Calculated properties

According to r²SCAN, a Bi_Pt center in Cu3Au-type Pt3In (4.17% Bi) has a lattice constant a of 4.042 Å, a mean distance from the doped site to its 12 nearest neighbours of 2.917 Å and a change in volume per atom of 2.110 %.
At the r²SCAN level, a Cl_S center (site 5 of 6) in trigonal Cd2Hg3ZnS6 in P3m1 (1 in 24) shows a lattice constant a of 4.129 Å, a lattice constant c of 20.43 Å, a mean distance from the doped site to its 4 nearest neighbours of 2.850 Å and a change in volume per atom of 1.670 %.
According to r²SCAN, PdCu2Sn2 in P-6m2 has a lattice constant a of 4.437 Å, a lattice constant c of 5.273 Å, a density of 8.697 g/cm³, a mean distance to the nearest neighbour of 2.563 Å and a shortest distance between two atoms of 2.527 Å.
According to HSE, a Ge_Bi center in β-KP2BiSe6 (1 in 4) has a lattice constant a of 7.033 Å, a lattice constant b of 8.123 Å, a lattice constant c of 10.38 Å and a change in volume per atom of 1.628 %.
According to r²SCAN, a Ga_Ge center in trigonal Fe3Co4Ge2 in P-3m1 (1 in 8) has a lattice constant a of 4.018 Å, a lattice constant c of 7.479 Å, a mean distance from the doped site to its 8 nearest neighbours of 2.492 Å and a change in volume per atom of 0.019 %.
At the r²SCAN level, Sc substituting for Cu in CuCNS in P63mc (1 in 8) shows a lattice constant a of 3.854 Å, a lattice constant c of 10.96 Å, a mean distance from the doped site to its nearest neighbour of 2.063 Å and a change in volume per atom of 3.930 %.
According to r²SCAN, a La_Ca center in hexagonal CaAu2Al in P6_3/mmc (1 in 8) has a lattice constant a of 4.465 Å, a lattice constant c of 9.776 Å, a mean distance from the doped site to its 8 nearest neighbours of 3.173 Å and a change in volume per atom of 1.492 %.
According to r²SCAN, hexagonal Hf4AlC2Se in P-6m2 has a lattice constant a of 3.349 Å, a lattice constant c of 13.35 Å, a density of 10.80 g/cm³, a mean distance to the nearest neighbour of 2.429 Å and a shortest distance between two atoms of 2.274 Å.
According to GGA-PBEsol, an Ag_Au center (site 1 of 3) in orthorhombic Ba2Au4Sn3Sb in C222 (1 in 12) has a lattice constant a of 6.770 Å, a lattice constant b of 6.796 Å, a lattice constant c of 11.18 Å, a mean distance from the doped site to its 4 nearest neighbours of 2.802 Å and a change in volume per atom of 0.032 %.
According to r²SCAN, a Ga_Zn center in orthorhombic MgCdZnSe3 in Imm2 (1 in 5) has a lattice constant a of 4.199 Å, a lattice constant b of 4.201 Å, a lattice constant c of 17.85 Å, a mean distance from the doped site to its 4 nearest neighbours of 2.582 Å and a change in volume per atom of 1.466 %.
According to GGA-PBEsol, monoclinic Mg2Cd3Se4Te in Cm has a lattice constant a of 7.498 Å, a lattice constant b of 4.337 Å, a lattice constant c of 17.86 Å, a density of 4.789 g/cm³, a mean distance to the nearest neighbour of 2.627 Å and a mean distance from Cd to its 4 nearest neighbours of 2.645 Å.
At the r²SCAN level, FeCo2Ga4 in I4/mmm (remark: doubtful) shows a lattice constant a of 5.672 Å, a lattice constant c of 5.763 Å, a density of 8.108 g/cm³, a mean distance to the nearest neighbour of 2.469 Å and a mean distance from Fe to its 8 nearest neighbours of 2.469 Å.